Calculated properties

When the (10-10) surface plane of Au-Cu-Sn compound AuCuSn2 in P-3m1, No. 164 (14.7 Å film) is calculated with optB88-vdW (remark: doubtful), the average DOS within approximately ±0.2 eV of the Fermi level is 0.390 states/eV per atom.
We ran DFT (PBEsol) on the (100) surface plane of niobium molybdenum arsenide (NbMoAs4) in C2/m, No. 12 (12.6 Å film) and found that its average DOS within approximately ±0.2 eV of the Fermi level is 0.449 states/eV per atom.
When the (110) surface of B2 MgAu in Pm-3m (16.1 Å film) is calculated with DFT-LDA, the average DOS within approximately ±0.2 eV of the Fermi level is 0.322 states/eV per atom.
When the (10-10) surface plane of Pd-Au compound PdAu in R-3m, No. 166 (6.5 Å film) is calculated with revPBE, the average DOS within approximately ±0.2 eV of the Fermi level is 0.855 states/eV per atom.
We ran WC on a (111) film of TiH2 (titanium dihydride) (about 10 Å thick, with Br for the outermost H) and found that its average DOS within approximately ±0.2 eV of the Fermi level is 0.485 states/eV per atom.
We ran PBE+D3(BJ) on VAsBr in P3m1, No. 156 and found that its average DOS within approximately ±0.2 eV of the Fermi level is 0.711 states/eV per atom, its Fermi velocity averaged over the Fermi surface is 2.078 10⁵ m/s, its electron spin polarization in an energy window around E_F is 27.00 % and its largest single-site spin moment (m_max) is 0.714 Bohr magnetons.
We ran DFT (PBEsol) on the (010) surface of PdNiSi2 in P21/m (5.1 Å film) and found that its average DOS within approximately ±0.2 eV of the Fermi level is 0.372 states/eV per atom.
We ran DFT (PBEsol) on the (110) delta′-dititanium nitride surface in I41/amd, No. 141 (5.8 Å film) and found that its average DOS within approximately ±0.2 eV of the Fermi level is 0.991 states/eV per atom.
We ran DFT (PBE) on the (100) surface plane of strontium hafnium ruthenium germanide (SrHfRu2Ge2) in Pmn21, No. 31 (6.6 Å film) and found that its average DOS within approximately ±0.2 eV of the Fermi level is 0.515 states/eV per atom.
We ran DFT (r2SCAN) on the (010) ordered Ta0.5Nb0.5WO4 surface in Cmm2, No. 35 (10.5 Å film) and found that its average DOS within approximately ±0.2 eV of the Fermi level is 0.389 states/eV per atom.
We ran RPBE on a (001) film of AuGa (about 13 Å thick, with Zn for the outermost Ga) and found that its average DOS within approximately ±0.2 eV of the Fermi level is 0.288 states/eV per atom.
When the (11-20) surface plane of TiS (titanium(II) sulfide) in P-6m2, No. 187 (8.2 Å film) is calculated with DFT-LDA, the average DOS within approximately ±0.2 eV of the Fermi level is 0.924 states/eV per atom.
When the (100) Cu2Sb-type manganese aluminum germanide surface in P4/nmm, No. 129 (3.9 Å film) is calculated with DFT (PBE), the average DOS within approximately ±0.2 eV of the Fermi level is 0.856 states/eV per atom, the electron spin polarization in an energy window around E_F is -48.14 % and the largest single-site spin moment (m_max) is 3.244 Bohr magnetons.
We ran DFT-LDA on a sheet of ordered Hf0.5Ti0.5SeTe in Pm, No. 6 (1 layer) and found that its average DOS within approximately ±0.2 eV of the Fermi level is 0.315 states/eV per atom.
When ordered Sn0.5Ge0.5 in P3m1, No. 156 is calculated with DFT (PBEsol), the average DOS within approximately ±0.2 eV of the Fermi level is 0.148 states/eV per atom.
When the (11-20) WC-type niobium mononitride surface (7.3 Å film) is calculated with DFT (PBE), the average DOS within approximately ±0.2 eV of the Fermi level is 0.540 states/eV per atom.
We ran DFT (r2SCAN) on the (001) surface plane of Ti-Pd compound Ti2Pd3 in Cmcm, No. 63 (9.3 Å film) and found that its average DOS within approximately ±0.2 eV of the Fermi level is 0.857 states/eV per atom.
We ran WC on the (100) surface plane of calcium beryllium germanide (CaBe2Ge2) in P4/nmm, No. 129 (7.9 Å film) (remark: doubtful) and found that its average DOS within approximately ±0.2 eV of the Fermi level is 0.270 states/eV per atom.
When the (11-20) Ti2AlC MAX phase surface (4.6 Å film) is calculated with optB88-vdW, the average DOS within approximately ±0.2 eV of the Fermi level is 0.833 states/eV per atom.
We ran DFT (PBE) on the (001) surface plane of Cu (copper) (5.4 Å film) (remark: doubtful) and found that its average DOS within approximately ±0.2 eV of the Fermi level is 0.362 states/eV per atom.
We ran DFT (r2SCAN) on a (110) film of Co (cobalt metal) (about 8 Å thick) and found that its average DOS within approximately ±0.2 eV of the Fermi level is 0.937 states/eV per atom, its electron spin polarization in an energy window around E_F is -64.53 % and its largest single-site spin moment (m_max) is 2.054 Bohr magnetons.
When the (010) surface of TaNbC2 in R-3m (6.3 Å film) is calculated with DFT (PBEsol), the average DOS within approximately ±0.2 eV of the Fermi level is 0.415 states/eV per atom.
When the (001) surface plane of hafnium zirconium nitride (HfZr2N3) in Immm, No. 71 (19.3 Å film) is calculated with optB86b-vdW, the average DOS within approximately ±0.2 eV of the Fermi level is 0.395 states/eV per atom.
We ran DFT (PBEsol) on the (001) Ti3CN2 surface in I4/mmm, No. 139 (12.7 Å film) and found that its average DOS within approximately ±0.2 eV of the Fermi level is 0.356 states/eV per atom.